First-principles data

Ga2O3 (amorphous), Ga atom (with a share of the trapped electrons; neighbours O at 1.93, 1.96, 1.98 and 1.98 Å; nearest metal Ga at 2.53 Å; 1.55 Å from the defect) at an O vacancy (charge 0; the missing O was bonded to 3 Ga; nearest metals Ga at 1.4 Å, Ga at 1.5 Å, Ga at 2.3 Å, Ga at 3.3 Å and Ga at 3.3 Å) / r²SCAN (remark: such values missed their lab check; a learned potential made the glass) / C_Q(⁷¹Ga) 7.0 MHz / quadrupolar asymmetry 0.37
amorphous Ga-Zn oxide (Ga:Zn = 5:1), Ga atom (bonded to 4 O; to 5 O without the defect; 2.19 Å from the defect) at an O vacancy holding two H (charge +2; as one H on metal and a hydroxyl; the missing O was bonded to 3 Ga; nearest metals Ga at 1.8 Å, Ga at 2.0 Å, Ga at 2.2 Å, Ga at 3.1 Å and Zn at 3.6 Å) / LAK on r2SCAN geometries (remark: such values missed their lab check; a learned potential made the glass) / C_Q(⁷¹Ga) -21.5 MHz
amorphous InGaZnO_x (In/Ga/Zn molar ratio 1/4/1), Ga atom (bonded to 4 O; 2.47 Å from the defect) at interstitial H (charge -1; as a hydroxyl; nearest metals Ga at 2.5 Å, Ga at 2.7 Å, In at 2.7 Å, In at 2.7 Å and Zn at 2.8 Å) / r²SCAN (remark: such values missed their lab check; a learned potential made the glass; metals trap two of the electrons, and in HSE06 such forms are almost never as stable as charge +1; includes a lasting rearrangement of the glass) / C_Q(⁷¹Ga) 10.7 MHz / quadrupolar asymmetry 0.55
amorphous Ga-Zn oxide (Ga:Zn = 1:2), Ga atom (bonded to 4 O; 3.73 Å from the defect) at interstitial H (charge +1; as a hydroxyl; nearest metals Ga at 2.5 Å, Zn at 2.6 Å, Zn at 2.7 Å, Ga at 2.8 Å and Zn at 3.0 Å) / LAK on r2SCAN geometries (remark: such values missed their lab check; a learned potential made the glass; includes a lasting rearrangement of the glass) / C_Q(⁷¹Ga) -9.5 MHz
amorphous gallium zinc oxide with an atomic Ga:Zn ratio of 1:1, Ga atom (bonded to 4 O at 1.85 to 1.89 Å), defect-free, quenched sample 8 / r2SCAN with semicore states (remark: such values missed their lab check; a learned potential made the glass) / C_Q(⁷¹Ga) 9.1 MHz
amorphous indium gallium oxide with an atomic In:Ga ratio of 1:5, Ga atom (bonded to 4 O; to 5 O without the defect; 3.89 Å from the defect) at an O vacancy holding two H (charge 0; as two H on metals; the missing O was bonded to 3 Ga; nearest metals Ga at 2.0 Å, Ga at 2.1 Å, Ga at 2.5 Å, Ga at 3.4 Å and In at 3.5 Å) / LAK on r2SCAN geometries (remark: such values missed their lab check; a learned potential made the glass) / C_Q(⁷¹Ga) 27.8 MHz
amorphous gallium zinc oxide with an atomic Ga:Zn ratio of 2:1, Ga atom (bonded to 4 O; 3.58 Å from the defect) at an O vacancy with one H 3.0 Å away (charge -1; as H on metal; the missing O was bonded to 2 Ga and 2 Zn; the metals nearest to the vacant site are Ga at 1.1 Å, Ga at 1.7 Å, Zn at 2.5 Å, Ga at 3.2 Å and Zn at 3.4 Å) / HSE06 on r2SCAN geometries (remark: such values missed their lab check; a learned potential made the glass; metals trap two of the electrons; includes a lasting rearrangement of the glass) / C_Q(⁷¹Ga) 23.5 MHz
amorphous indium gallium oxide with an atomic In:Ga ratio of 1:1, Ga atom (bonded to 5 O; 2.52 Å from the defect) at interstitial H (charge +1; as a hydroxyl; nearest metals In at 2.5 Å, Ga at 2.5 Å, Ga at 2.7 Å, Ga at 3.1 Å and Ga at 3.1 Å) / LAK on r2SCAN geometries (remark: such values missed their lab check; a learned potential made the glass; includes a lasting rearrangement of the glass) / C_Q(⁷¹Ga) -13.4 MHz
amorphous InGaZnO_x (In/Ga/Zn molar ratio 1/2/1), Ga atom (bonded to 4 O at 1.78 to 1.90 Å), defect-free, quenched sample 7 / LAK on r2SCAN geometries (remark: such values missed their lab check; a learned potential made the glass) / C_Q(⁷¹Ga) 22.8 MHz
amorphous gallium zinc oxide with an atomic Ga:Zn ratio of 1:5, Ga atom (bonded to 4 O; 3.93 Å from the defect) at an O vacancy holding one H (charge -1; as H on metal; the missing O was bonded to 4 Zn; nearest metals Zn at 1.6 Å, Zn at 1.7 Å, Zn at 1.7 Å, Zn at 2.2 Å and Zn at 3.5 Å) / LAK on r2SCAN geometries (remark: such values missed their lab check; a learned potential made the glass; metals trap two of the electrons, and in HSE06 such forms are almost never as stable as charge +1) / C_Q(⁷¹Ga) 24.8 MHz
amorphous InGaZnO_x (In/Ga/Zn molar ratio 2/3/1), Ga atom (bonded to 5 O at 1.86 to 2.07 Å), defect-free, quenched sample 6 / LAK on r2SCAN geometries (remark: such values missed their lab check; a learned potential made the glass) / C_Q(⁷¹Ga) 12.1 MHz
amorphous indium gallium oxide with an atomic In:Ga ratio of 2:1, Ga atom (bonded to 5 O at 1.85 to 2.26 Å), defect-free, quenched sample 5 / LAK on r2SCAN geometries (remark: such values missed their lab check; a learned potential made the glass) / C_Q(⁷¹Ga) 14.9 MHz
amorphous InGaZnO_x (In/Ga/Zn molar ratio 3/2/1), Ga atom (bonded to 5 O; 2.38 Å from the defect) at interstitial H (charge -1; as a hydroxyl; nearest metals Ga at 2.4 Å, Ga at 2.5 Å, In at 2.6 Å, In at 2.9 Å and Ga at 3.3 Å) / HSE06 on r2SCAN geometries (remark: such values missed their lab check; a learned potential made the glass; metals trap two of the electrons, and in HSE06 such forms are almost never as stable as charge +1; the sign means little, as η is near 1) / C_Q(⁷¹Ga) -23.1 MHz
amorphous indium gallium oxide with an atomic In:Ga ratio of 1:2, Ga atom (bonded to 5 O; 3.52 Å from the defect) at interstitial H (charge +1; as a hydroxyl; nearest metals Ga at 2.3 Å, In at 2.6 Å, In at 2.6 Å, Ga at 2.7 Å and Ga at 2.7 Å) / r²SCAN (remark: such values missed their lab check; a learned potential made the glass) / C_Q(⁷¹Ga) 14.0 MHz / quadrupolar asymmetry 0.39
amorphous InGaZnO_x (In/Ga/Zn molar ratio 3/1/1), Ga atom (bonded to 6 O; 3.08 Å from the defect) at interstitial H (charge -1; as a hydroxyl; nearest metals Ga at 2.5 Å, In at 2.7 Å, Ga at 2.7 Å, In at 2.9 Å and Ga at 3.1 Å) / LAK on r2SCAN geometries (remark: such values missed their lab check; a learned potential made the glass; it may ionize in a larger cell; metals trap two of the electrons, and in HSE06 such forms are almost never as stable as charge +1; includes a lasting rearrangement of the glass) / C_Q(⁷¹Ga) 10.3 MHz